1. AuIn2Pd2(100) (P4/mbm, #127), film thickness 7.4 Å: PBEsol density of states within about 0.2 eV of the Fermi level 0.398 states/eV per atom
2. AgIn2Sr (Cmcm, #63), neutral In_{Sr} defect, pure-element reservoirs, 32-atom supercell: PET-OMat-S (machine-learned potential) defect formation energy 1.35 eV
3. Ir4Co, (0001) film, about 11 Å thick ({111} on the underlying cubic axes), with Rh for the outermost Ir: PBEsol+DMFT largest lasting moment of a d shell in the paramagnet 0.683 μB, largest instantaneous moment of a d shell 1.598 μB, mass enhancement of the quasiparticles 1.451
4. BiIn2NiPd(11-20) (P3m1, #156), film thickness 8.9 Å: HSE03 work function 4.26 eV
5. Co5NiAl6 (P2/m), (100) surface, 18.0 Å film: PBEsol surface energy 2.24 J/m²
6. Sr3Ag2In9 (C2/m), neutral In-on-Sr antisite (17-fold site), 28-atom cell: r2SCAN mean outward shift of the defect site's first shell of neighbours -0.025 Å, largest shift of a host atom 0.132 Å
7. CdPb2Se2Te (P-3m1, #164), neutral Va_{Pb} defect, pure-element reservoirs, 24-atom supercell: HSE06 (remark: doubtful: it includes the strain energy of another functional's geometry) defect formation energy 2.35 eV
8. AlCa2Ge3Zn4 (P-4m2, #115), neutral Va_{Ge} defect (4-fold site), 40-atom supercell: r2SCAN mean outward shift of the defect site's first shell of neighbours -0.061 Å, largest shift of a host atom 0.099 Å
9. Se3TeZr2 (C2/m, #12), neutral Va_{Se} defect (site 3 of 3), pure-element reservoirs, 36-atom supercell: HSE06+D3(BJ) (remark: doubtful: it includes the strain energy of another functional's geometry) defect formation energy 3.77 eV
10. N6Nb4TaV (R3, #146), Fe_{V} defect, 1/4 substitution: r2SCAN substitution energy 2.16 eV
11. Te5Zr (Cmcm, #63), Pd_{Zr} defect, 1/6 substitution: HSE06 (remark: doubtful: it includes the strain energy of another functional's geometry) substitution energy 3.79 eV
12. Mg3Pb5S7Se (Cm, #8), neutral Se_{Pb} defect (site 2 of 5), pure-element reservoirs, 48-atom supercell: LDA (remark: doubtful: it includes the strain energy of another functional's geometry) defect formation energy 2.07 eV